Q: What does r2SCAN give for an O vacancy with added H near the interface of amorphous HfO2 on amorphous Al2O3 (1.9 Å into the amorphous Al2O3 from interface 1) (remark: one site in one model; the passivant doesn't stay bonded at the defect; the same calculation in HSE06 missed its lab check)?
A: The Et − Ev (+3/+1), a-HfO2 is 2.11 eV.

Q: What does TASK give for S-decorated O vacancy near the interface of amorphous HfO2 on amorphous SiO2 (0.3 Å deep in a-HfO2, measured from interface 1) (remark: one site in one model; a metastable level in HSE06; includes a wider rearrangement of the stack; the same calculation in HSE06 missed its lab check)?
A: The Et − Ev (+2/+1), a-HfO2 is 1.66 eV.